Calculated properties

Crystal & Symmetry & System & Functional & Result \\
\hline
Al$_{2}$O$_{4}$Sr & P2$_{1}$ & gap: HSE06 & the Bethe-Salpeter equation (on r²SCAN's bands) & Bethe-Salpeter binding energy E$_{b}$ of the first singlet exciton 0.790 eV; energy difference ΔE between the first non-dark singlet state and the lowest singlet state 0.000 meV; singlet–triplet exchange splitting of the lowest exciton 126.7 meV \\
tetragonal CaO$_{4}$W & - & - & the Bethe-Salpeter equation (on r²SCAN's bands) & Bethe-Salpeter binding energy E$_{b}$ of the first singlet exciton 1.658 eV; energy difference ΔE between the first non-dark singlet state and the lowest singlet state 191 meV; singlet–triplet exchange splitting of the lowest exciton 255.2 meV \\
Bi$_{3}$GaO$_{6}$ & Cmc2$_{1}$ & - & the Bethe-Salpeter equation (on r²SCAN's bands) & Bethe-Salpeter binding energy E$_{b}$ of the first singlet exciton 0.362 eV; first bright exciton energy above S$_{1}$ 0.000 meV; energy difference ΔE between the first non-dark singlet state and the lowest singlet state 0.000 meV; total oscillator strength f$_{tot}$ of the first bright exciton 0.15 per nm³; f$_{osc}$ (first bright exciton, optimal polarization) 0.5 per nm³; singlet–triplet exchange splitting of the lowest exciton 175.2 meV \\
CCdFKO$_{3}$ & P-6c2 & gap: HSE06 & the Bethe-Salpeter equation (on r²SCAN's bands) & Bethe-Salpeter binding energy E$_{b}$ of the first singlet exciton 0.939 eV; first bright exciton energy above S$_{1}$ 858 meV; energy difference ΔE between the first non-dark singlet state and the lowest singlet state 574 meV; total oscillator strength f$_{tot}$ of the first bright exciton 1.24 per nm³; f$_{osc}$ (first bright exciton, optimal polarization) 1.9 per nm³; singlet–triplet exchange splitting of the lowest exciton 247.6 meV \\
ZrMo2O8 & C2/m & gap: HSE06 & the Bethe-Salpeter equation (on r²SCAN's bands) & Bethe-Salpeter binding energy E$_{b}$ of the first singlet exciton 1.363 eV; first bright exciton energy above S$_{1}$ 179 meV; energy difference ΔE between the first non-dark singlet state and the lowest singlet state 170 meV; total oscillator strength f$_{tot}$ of the first bright exciton 0.17 per nm³; f$_{osc}$ (first bright exciton, optimal polarization) 0.5 per nm³; singlet–triplet exchange splitting of the lowest exciton 422.1 meV \\
Bi$_{2}$Br$_{7}$Cs & P-1 & gap: HSE06 & the Bethe-Salpeter equation (on r²SCAN's bands) & Bethe-Salpeter binding energy E$_{b}$ of the first singlet exciton 0.668 eV; first bright exciton energy above S$_{1}$ 50 meV; energy difference ΔE between the first non-dark singlet state and the lowest singlet state 50 meV; total oscillator strength f$_{tot}$ of the first bright exciton 0.87 per nm³; f$_{osc}$ (first bright exciton, optimal polarization) 2.6 per nm³; singlet–triplet exchange splitting of the lowest exciton 266.0 meV \\
scheelite-type CaMoO4 & I41/a & gap: G0W0 & the Bethe-Salpeter equation (on r²SCAN's bands) & Bethe-Salpeter binding energy E$_{b}$ of the first singlet exciton 1.478 eV; first bright exciton energy above S$_{1}$ 351 meV; energy difference ΔE between the first non-dark singlet state and the lowest singlet state 167 meV; total oscillator strength f$_{tot}$ of the first bright exciton 0.25 per nm³; f$_{osc}$ (first bright exciton, optimal polarization) 0.7 per nm³; singlet–triplet exchange splitting of the lowest exciton 262.5 meV \\
Br$_{3}$CaIn & Cmcm & gap: G0W0 & the Bethe-Salpeter equation (on r²SCAN's bands) & Bethe-Salpeter binding energy E$_{b}$ of the first singlet exciton 0.475 eV; energy difference ΔE between the first non-dark singlet state and the lowest singlet state 68 meV; singlet–triplet exchange splitting of the lowest exciton 802.5 meV \\
HfLi$_{2}$O$_{6}$Te & R3 & gap: HSE06 & the Bethe-Salpeter equation (on r²SCAN's bands) & Bethe-Salpeter binding energy E$_{b}$ of the first singlet exciton 1.101 eV; first bright exciton energy above S$_{1}$ 456 meV; energy difference ΔE between the first non-dark singlet state and the lowest singlet state 0.000 meV; total oscillator strength f$_{tot}$ of the first bright exciton 0.34 per nm³; f$_{osc}$ (first bright exciton, optimal polarization) 0.5 per nm³; singlet–triplet exchange splitting of the lowest exciton 276.1 meV \\
AsGaMg$_{2}$N$_{4}$ & Pmn2$_{1}$ & - & the Bethe-Salpeter equation (on r²SCAN's bands) & Bethe-Salpeter binding energy E$_{b}$ of the first singlet exciton 0.171 eV; first bright exciton energy above S$_{1}$ 93 meV; energy difference ΔE between the first non-dark singlet state and the lowest singlet state 93 meV \\